NiSi4Ti2Zr in Pm, neutral vacant Ni site (VNi), 32-atom supercell; HISS+SOC; DOS near E_F (about ±0.4 eV): 0.346 states/eV per atom